{"compound": "Na3Y2ScSe6", "space_group": "C2/m", "method": "r²SCAN+rVV10", "RMS atomic displacement (Na, a axis, 298 K) [angstrom]": 0.139, "square root of the b-axis mean-square displacement of Na at 298 K [angstrom]": 0.138, "√⟨u_c²⟩ of Na at 298 K [angstrom]": 0.127, "RMS atomic displacement (Y, a axis, 298 K) [angstrom]": 0.086, "square root of the b-axis mean-square displacement of Y at 298 K [angstrom]": 0.086, "√⟨u_c²⟩ of Y at 298 K [angstrom]": 0.101}
{"compound": "ScCr2VO6", "space_group": "R3", "system": "at 600 K", "method": "r²SCAN+U", "median mean free path of heat-carrying phonons [nm]": 23, "median group velocity vg of the heat carriers [km s⁻¹]": 4.2, "median phonon lifetime (heat-carrying modes) [ps]": 4.6}
{"compound": "Cs2NiFe(CN)6", "space_group": "Fm-3m", "method": "r²SCAN and HSE06", "electronic part of the relative permittivity (εel)": 2.99, "ε_ion": 3.81, "RI": 1.73, "refractive index anisotropy (Δn)": 0.000, "electronic zero-frequency reflectivity R(0)": 0.071, "electronic polarizability [Å³ per formula unit]": 25.3}
{"compound": "InAlWO6", "space_group": "P-31c", "system": "at 300 K", "method": "r2SCAN meta-GGA", "100 × F_cubic/F_harmonic at classical thermal displacements": 13, "Γ_4ph as a percentage of Γ_total for heat-carrying phonons": 3, "tunnelling contribution as a percentage of thermal conductivity": 5}
{"compound": "NaCaVO4", "space_group": "Cmcm", "system": "at 300 K", "method": "r2SCAN meta-GGA", "50% thermal conductivity accumulation frequency at 100 nm grain size [cm^-1]": 88, "90% thermal conductivity accumulation frequency at 100 nm grain size [cm^-1]": 264}
{"compound": "BaAu2O4", "space_group": "I4_1/a", "method": "r2SCAN meta-GGA", "one-dimensional rms displacement of Ba atoms at 298 K [angstrom]": 0.090, "one-dimensional rms displacement of Au atoms at 298 K [angstrom]": 0.071, "one-dimensional rms displacement of O atoms at 298 K [angstrom]": 0.092}
{"compound": "La3YZr4O14", "space_group": "R-3m", "system": "holes", "method": "HSE06 + spin-orbit coupling", "maximum PF/τ at 300 K [×10¹⁰ W/(m K² s)]": 28, "maximum PF/τ at 600 K [×10¹⁰ W/(m K² s)]": 33, "maximum PF/τ at 900 K [×10¹⁰ W/(m K² s)]": 31}
{"compound": "Sr3LaTa3O12", "space_group": "R3m", "system": "holes", "method": "r²SCAN + spin-orbit coupling", "maximum PF/τ at 300 K [×10¹⁰ W/(m K² s)]": 15, "maximum PF/τ at 600 K [×10¹⁰ W/(m K² s)]": 27, "maximum PF/τ at 900 K [×10¹⁰ W/(m K² s)]": 32}